First-principles data

compound  case  theory  remark  bond dissociation energy at 0 K [eV]
gas-phase dissociation CoCp(NCMe) → Co(NCMe) + Cp  NCMe: acetonitrile  PBE0-D3(BJ)//ωB97X-D3(BJ)  not checked against measurements; a ground state's spin is unsure  3.78
gas-phase dissociation CrCp(CO)(NO) → Cr(CO)(NO) + Cp  -  PBE0-D3(BJ)//ωB97X-D3(BJ)  not checked against measurements  3.60
the gas-phase dissociation MnCp(CO)(NH3) → MnCp(NH3) + CO  -  r²SCAN-D4//ωB97X-D3(BJ)  not checked against measurements; a ground state's spin is unsure  1.72
gas-phase dissociation AlMe(dmae) → Al(dmae) + CH3  dmae: 2-dimethylaminoethoxo  CCSD(T)//ωB97X-D3(BJ)  not checked against measurements  1.81